Calculated properties

HSE06 gives O-deficient site (V_O) with added N close to the a-Al2O3/a-InGa3Zn2O8 interface (distance from interface 1 into the amorphous InGa3Zn2O8: 0.3 Å) (remark: one site in one model; the glass itself may hold the carrier; this method missed its lab check) a defect level (0/-1) above EV of a-InGa3Zn2O8 of 2.44 eV.

HSE06 gives an O vacancy near the interface of amorphous HfO2 on amorphous InGa3Zn2O8 (1.7 Å into the amorphous InGa3Zn2O8 from interface 2, at a site bonded to 2 Ga + 1 In + 1 Zn) (remark: one site in one model; one charge is only metastable; the glass itself may hold the carrier; a nearby site is lower; a lower state of another sort isn't counted; includes a wider rearrangement of the stack; not converged with the cell's size; a lower structure may be missing; this method missed its lab check) a defect level (+2/0) above EV of a-InGa3Zn2O8 of 2.90 eV, a conduction band minimum of amorphous InGa3Zn2O8 minus the (+2/0) charge transition level of -0.04 eV, a defect level (+2/0) above EV of a-HfO2 of 2.79 eV and a conduction band minimum of amorphous HfO2 minus the (+2/0) charge transition level of 2.77 eV.